GW (G0W0@HSE06) gives trigonal magnesium cadmium oxide (MgCd2O3) (space group P3m1, #156) a calculated Eg^dir of 1.363 eV.
DFT (PBEsol) predicts that tetragonal intermetallic TiCoIrAl (space group P4_222, #93) (cell parameters taken from TiCoNiAl) has a N(E) within ~0.4 eV of EF of 0.602 states/eV per atom, a spin polarization P close to the Fermi level of 11.51 %, an isotropic shear modulus μ (Hill approximation) of 88.92 GPa, a Hill-averaged Young's modulus of 241.8 GPa, an elastic stiffness c11 of 356.8 GPa and an elastic stiffness c12 of 230.9 GPa.
DFT (PBEsol) gives Au5GaP (space group P4/mmm) (remark: without LO-TO splitting) a top zone-centre optical mode of 202 cm^-1.
PET-OMat-S (machine-learned potential) gives tetragonal intermetallic Fe3PdNi12 (space group P4/mmm, #123) an isotropic shear modulus μ (Hill approximation) of 90.67 GPa, a Hill-averaged Young's modulus of 232.7 GPa, an elastic stiffness c11 of 251.8 GPa, an elastic stiffness c12 of 143.1 GPa, an elastic stiffness c13 of 142.2 GPa and an elastic stiffness c33 of 253.4 GPa.